Computed values

ZrB2 [P6/mmm], Sn migration by the vacancy mechanism, on Zr's site, paired with a vacancy of Zr; PBEsol on r²SCAN geometries (remark: the same calculation in r2SCAN missed its lab check; may not be converged with the cell's size); Q at fixed vacancy concentration: 4.78 eV